First-principles data

Q: What does DFT (PBE) give for the (1 0 0) face of W3GeSi5 (Fmm2) (4.6 Å thick film)?
A: The work function φ is 4.6 eV.

Q: What does DFT (PBEsol) give for the (11-20) face of α-magnesium bismuthide (9.3 Å thick film)?
A: The work function φ is 4.1 eV.

Task: estimate the r2SCAN meta-GGA result for the (0 0 1) face of rhodium germanide (Pnma) (12.9 Å thick film).
Answer: work function φ 4.7 eV

Q: What does DFT (PBEsol) give for the (0 0 1) face of lacunar spinel Mo4GaS8 (F-43m) (9.7 Å thick film)?
A: The work function φ is 5.0 eV.

Task: estimate the DFT (PBEsol) result for the (1 0 0) face of ordered Ta0.5Nb0.5P (Imm2) (6.7 Å thick film).
Answer: work function φ 4.5 eV

Task: estimate the DFT (PBE) result for the (10-10) face of hcp copper (P63/mmc) (6.6 Å thick film).
Answer: work function φ 4.7 eV
In experiments on Cu (Fm-3m), the work function is 4.7 eV (approximate value, photoelectric).

Task: estimate the MS2 result for the (1 1 0) face of TeSe (P4/mmm) (11.6 Å thick film).
Answer: work function φ 4.9 eV

Task: estimate the r2SCAN meta-GGA result for P substituting for S in a sheet of Nb2CS2 (25% P) (remark: doubtful).
Answer: work function φ 6.1 eV

Task: estimate the WC result for the (11-20) face of TaAl (P-6m2) (5.9 Å thick film).
Answer: work function φ 4.0 eV

Q: What does DFT (PBE) give for the (001) surface of MnP-type NiSi (Pnma) (11.0 Å film)?
A: The work function φ is 4.3 eV.
Experiment gives NiSi (Pnma) a work function of 4.84 eV.

Task: estimate the r2SCAN meta-GGA result for a 2D sheet of HfSTe.
Answer: work function φ 5.0 eV

Q: What does rev-vdW-DF2 give for the (110) surface of MnNiAl2 (P4/mmm) (3.9 Å film)?
A: The work function φ is 4.7 eV.